1. orthorhombic Ca₃Cu₂ (Immm, no. 71): HSE06 hybrid DFT (remark: without LO-TO splitting) maximum zone-center phonon frequency (no LO-TO splitting) 172 cm⁻¹
2. hexagonal AlZr₃ (P-6m2, no. 187): DFT-LDA E_form -0.10 eV atom⁻¹